When ordered In<sub>0.25</sub>Ga<sub>0.75</sub>P<sub>0.75</sub>As<sub>0.25</sub> (space group R3m) (-0.5% biaxial strain in the (0001) plane) is calculated with PBEsol (remark: without LO-TO splitting), the top optical phonon is 363 cm⁻¹.
When ordered Mg<sub>0.25</sub>Hg<sub>0.25</sub>Zn<sub>0.5</sub>Se (space group P-4m2) (-3% biaxial strain in the (001) plane) is calculated with PET-OMat-S (machine-learned potential) (remark: without LO-TO splitting), the top optical phonon is 321 cm⁻¹.